Calculations on the reaction Ge-S + HCl → Ge-Cl + H-S of one molecule with one Ge-S bond in amorphous GeS2 (at one 2.21 Å bond picked as typical, with the attacked Ge bonded to 4 S, and the leaving S to 2 Ge at an angle of 98° to the bond, at the transition state) with r2SCAN+rVV10 (remark: a learned potential made the glass; leaves out any barrier to the bond's final parting) yield an imaginary wavenumber with the rest of the glass held still of 357 cm-1, a distance from the attacked Ge to the leaving S of 2.36 Å, a distance from the attacked Ge to the molecule's Cl of 2.69 Å, a distance from the molecule's Cl to the transferred H of 1.82 Å and a distance from the leaving S to the transferred H of 1.45 Å. Calculations on R3m-phase InGaZnO4 doped on the Zn site at Ta/(Ta + Zn) = 25 at.% (3.1×10²¹ Ta atoms/cm³) (crystal with Ga and Zn in separate layers, periodic array of neutral dopants, at the undoped r2SCAN lattice, lowest competing form, site symmetry m) with DFT (r2SCAN) (remark: not checked against measurements) yield an energy relative to the preferred form with site symmetry m of 0.03 eV, a mean nearest-neighbor distance of Ta of 2.035 Å, a shortest nearest-neighbor distance of Ta of 1.957 Å, a longest nearest-neighbor distance of Ta of 2.225 Å, a displacement of Ta from the lattice site of 0.13 Å and a magnetic moment per dopant of 1.5 μB. With DFT (r2SCAN), we obtain for a gallium atom occupying a silicon lattice site next to a phosphorus atom occupying a silicon lattice site (GaSi–PSi) in alpha-quartz silicon dioxide (global-minimum configuration found for each charge state) (remark: not checked against measurements) a relaxation volume (charge 0) of 1.3 Å³, a slope of the formation energy with tensile biaxial strain in the (001) plane (charge 0) of -8 meV/%, a slope of the formation energy with tensile strain under uniaxial stress along [100] (charge 0, minimum over orientations) of -27 meV/% and a slope of the formation energy with tensile strain under uniaxial stress along [100] (charge 0, maximum over orientations) of 25 meV/%. Calculations on the aqueous cleavage of the Si-O bond of Si(OSiH3)2(OH)-OH (a cluster model of SiO2) by HO2⁻ (keeping its O-O bond) (3 further explicit waters, etchant at 1 mol/L, associative path) with r2SCAN-D4/SMD//B3LYP-D4 (remark: this method missed its lab check; the change with temperature is unreliable) yield a log10 of the Eyring rate per bond in s⁻¹ (80 °C, 1 mol/L of etchant) of 2.8. Calculations on a beryllium atom occupying a boron lattice site next to a carbon atom occupying a boron lattice site (BeB–CB) in h-boron nitride (at the measured lattice, charge -1, spin 1/2, about Cs symmetry, nucleus: Be with 3 N at 1.55 to 1.56 Å, part of the defect, 2.53 Å from the atom with the most spin) with hybrid DFT (HSE06) yield a principal ⁹Be hyperfine value (smallest in size) of -0.05 MHz, a principal ⁹Be hyperfine value (middle in size) of 0.18 MHz and a principal ⁹Be hyperfine value (largest in size) of -0.62 MHz. With RPBE on r2SCAN geometries, we obtain for vacancy-mediated zirconium diffusion in orthorhombic TiSi2 (titanium disilicide) in Cmcm (substituting for Ti, with an Ti vacancy partner, cell setting a < c < b) (remark: not checked against measurements; an upper bound; activation energies built on it missed their lab check) a migration barrier (along [001]) of 5.13 eV, a upper bound on the migration barrier (within the (010) plane) of 5.77 eV, a upper bound on the migration barrier (in all three dimensions) of 6.76 eV and a top of the highest hop in which the guest moves (above the lowest guest-vacancy pair) of 3.85 eV. With HSE06 (relaxed in HSE06), we obtain for F on O's site in amorphous Ga-Zn oxide (Ga:Zn = 5:1) (at an O site originally bonded to Ga at 1.79 Å, Ga at 1.88 Å, Ga at 1.91 Å, Fermi level at the conduction band minimum, against ½F2 and ½O2) (remark: a learned potential made the glass; not checked against measurements; one site in one model; it settled at another place or with other bonds) a formation energy (charge +1) of 0.52 eV. Calculations on a manganese atom occupying a gallium lattice site next to an interstitial hydrogen atom (Mn_Ga–H_i) in GaN (gallium(III) nitride) (charge +1, spin 2, about Cs symmetry, nucleus: Ga with 4 N at 1.92 to 1.99 Å, 2.78 Å from the atom with the most spin) with PBEsol on HSE06 geometries yield a quadrupole coupling eQVzz/h of ⁶⁹Ga of 17.8 MHz and a net spin on the atom (in its Voronoi cell) of 0.009 electrons. Calculations on a hydroxyl's O at interstitial H (charge +1) in amorphous In-Ga-Zn oxide (In:Ga:Zn = 1:1:4) with LAK on r2SCAN geometries (remark: such values missed their lab check; a learned potential made the glass; most sites include a lasting rearrangement of the glass) yield a size of the quadrupole coupling C_Q of ¹⁷O (mean over 23 sites) of 5.36 MHz, a size of the quadrupole coupling C_Q of ¹⁷O (lowest of 23 sites) of 3.75 MHz, a size of the quadrupole coupling C_Q of ¹⁷O (highest of 23 sites) of 7.55 MHz, a scatter (1σ) of the size of the quadrupole coupling C_Q of ¹⁷O (over 23 sites) of 0.94 MHz, a size of the quadrupole coupling C_Q of ¹⁷O (mean over the 4 sites where it's bonded to 1 Ga and 2 Zn) of 5.20 MHz and a size of the quadrupole coupling C_Q of ¹⁷O (mean over the 6 sites where it's bonded to 1 In and 2 Zn) of 4.91 MHz. With ωB97M-V//ωB97X-D3(BJ), we obtain for gaseous Mn(CH3CH2O)Cp a ground-state spin multiplicity of 6. Calculations on an N atom (in C6H18N3Ti; bonded to 2 C and Ti; one of 2 alike) of the adsorbed product of the step Ti(NMe2)4 → Ti(NMe2)3* + NMe2* on bare InP(110) (coverage 0.68 per nm²) with r2SCAN ΔSCF on r2SCAN+rVV10 geometries (remark: its lab check passed, but had no case like this; the product may have lower forms) yield a core-level N 1s binding energy (from the vacuum level of the adsorbate-free surface, calibrated to one measured line) of 403.44 eV. Calculations on the band of the rock of CH3 bonded to Si (mixed with the antisymmetric Si-C stretch of CH3 bonded to Si; the 2nd highest in wavenumber of 3 such; 2 modes per cell) at the reacting site after the step O-H* + SiMe3(NMe2) → O-SiMe3* + HNMe2 on OH-terminated monoclinic ZrO2(001) (7.5 bridging OH nm⁻²) (computational cell 1.1 nm² in area) with r2SCAN+rVV10 (remark: such values missed their lab check in r2SCAN+rVV10; the product may have lower forms) yield a harmonic wavenumber of the band's lowest mode of 750 cm-1 and a harmonic wavenumber of the band's highest mode of 767 cm-1. With CCSD(T)//ωB97X-D3(BJ), we obtain for gaseous SiF3(NEt2) (name: (diethylamino)trifluorosilane) (remark: not checked against measurements) a vertical ionization energy of 9.34 eV and an adiabatic ionization energy of 8.76 eV. Calculations on the aqueous-phase attack of the HF2⁻ ion that cleaves the Si–N bond of SiF3-N(SiH3)2 (a cluster representing silicon nitride) (no additional explicit waters, 1 M etchant, associative pathway) with LC-ωPBE-D3(BJ)/SMD//B3LYP-D4 (remark: this method missed its lab check; with so few waters the separated reactants lie too high, so the etchant seems too reactive) yield a Gibbs energy of the reactant complex relative to the separated reactants (25 °C) of 29.1 kJ/mol, a Gibbs energy of the first intermediate relative to the separated reactants (adduct, 25 °C) of -24.8 kJ/mol, a Gibbs energy of the second transition state relative to the separated reactants (Si-F forms and H transfer, 25 °C) of 24.2 kJ/mol, a Gibbs energy of the second intermediate relative to the separated reactants (adduct, 25 °C) of -72.8 kJ/mol, a Gibbs energy of the third transition state relative to the separated reactants (Si-N breaks, 25 °C) of -58.4 kJ/mol and a Gibbs energy of the product complex relative to the separated reactants (25 °C) of -70.3 kJ/mol. Calculations on Ca on Y's site next to N on O's site in cubic Y2O3 in Ia-3 (in its lowest form at each charge) with hybrid DFT (HSE06) (remark: not checked against measurements) yield a relaxation volume (charge +2, Fermi level at the valence band top) of 9.0 Å³ and a relaxation volume (charge +2, Fermi level at the conduction band bottom) of 18.3 Å³. With HSE06 on r2SCAN+rVV10 geometries, we obtain for an unsupported 6-cation-layer (101) slab cleaved from ferroelectric o-Hf0.5Zr0.5O2 (Pca21) (polar c axis, layer-by-layer Hf/Zr ordering, coverage of 3 H2O on each face with 1 H⁺ relocated from the positive to the negative face, both per 37 Å²) (remark: not checked against measurements; the bare film is only metastable; sensitive to the arrangement of H) a change in ionisation energy from the bare film (from the bulk band edge, mean of both faces) of -0.83 eV.